| compound | system | functional | remark | solution energy (taking up rock-salt MgO and giving off monoclinic HfO2) [eV per Mg] | Δ(E_vac,near − E_vac,far) on doping (faces near to and far from the dopants) [eV] |
|---|---|---|---|---|---|
| free-standing HfO2 slab (parent phase: monoclinic P21/c, orientation: (-111), cation layers: 6) | bare, doped with 1 Mg for Hf and 1 O vacancy per 44 Å² cell, dopants in the second cation layer | r²SCAN+rVV10 | not checked against measurements | 1.888 | 0.17 |